First-principles data

compound & system & theory & remark & result \\
\hline
a-InGaZnO4 model prepared by cooling at 270 K/ps & Ga atom (bonded to 4 O; 3.17 Å from the defect) at interstitial H (charge -1; as H on metal; nearest metals Zn at 1.6 Å, In at 1.8 Å, Zn at 3.0 Å, Ga at 3.2 Å and In at 3.3 Å) & DFT-r2SCAN & such values missed their lab check; a learned potential made the glass; usually not the lowest form at this charge; includes a lasting rearrangement of the glass & quadrupole coupling C_Q of ⁷¹Ga -21.0 MHz; field-gradient asymmetry η 0.25 \\
amorphous Ga2O3 & Ga atom (bonded to 5 O; 3.35 Å from the defect) at an O vacancy holding one H (charge +1; as H on metal; the missing O was bonded to 3 Ga; nearest metals Ga at 1.7 Å, Ga at 2.0 Å, Ga at 2.0 Å, Ga at 2.9 Å and Ga at 3.1 Å) & DFT-r2SCAN & such values missed their lab check; a learned potential made the glass & quadrupole coupling C_Q of ⁷¹Ga 21.1 MHz; field-gradient asymmetry η 0.45 \\
amorphous ternary oxide containing gallium and zinc in a mole ratio of 5 to 1 & Ga atom (bonded to 4 O; 3.28 Å from the defect) at an O vacancy (charge 0; the missing O was bonded to 3 Ga; nearest metals Ga at 1.6 Å, Ga at 1.6 Å, Ga at 2.3 Å, Ga at 3.3 Å and Ga at 3.7 Å) & LAK on r²SCAN geometries & such values missed their lab check; a learned potential made the glass & quadrupole coupling C_Q of ⁷¹Ga 22.4 MHz \\
a-InGaZnO (In:Ga:Zn = 1:4:1) & Ga atom (with a share of the trapped electrons; neighbours O at 1.96, 1.96 and 1.96 Å; nearest metal In at 2.67 Å; 1.53 Å from the defect) at an O vacancy holding one H (charge -1; as H on metal; the missing O was bonded to 1 In and 2 Ga; nearest metals Ga at 1.5 Å, In at 1.6 Å, Ga at 2.3 Å, Ga at 3.3 Å and Zn at 3.6 Å) & DFT-r2SCAN & such values missed their lab check; a learned potential made the glass; metals trap two of the electrons, and in HSE06 such forms are almost never as stable as charge +1 & quadrupole coupling C_Q of ⁷¹Ga -16.9 MHz; field-gradient asymmetry η 0.31 \\
amorphous In-Ga-Zn oxide (In:Ga:Zn = 1:1:2) & Ga atom (bonded to 4 O at 1.82 to 1.87 Å) (the higher in coupling of 2 such), defect-free, quenched sample 6 & LAK on r²SCAN geometries & such values missed their lab check; a learned potential made the glass; the sign means little, as η is near 1 & quadrupole coupling C_Q of ⁷¹Ga 14.4 MHz \\
amorphous In-Ga-Zn oxide (In:Ga:Zn = 1:3:2) & Ga atom (bonded to 4 O; 3.62 Å from the defect) at interstitial H (charge -1; as a hydroxyl; nearest metals Zn at 2.4 Å, In at 2.7 Å, Ga at 2.7 Å, Zn at 2.7 Å and In at 2.8 Å) & HSE06 on r²SCAN geometries & such values missed their lab check; a learned potential made the glass; metals trap two of the electrons, and in HSE06 such forms are almost never as stable as charge +1; includes a lasting rearrangement of the glass & quadrupole coupling C_Q of ⁷¹Ga 10.6 MHz \\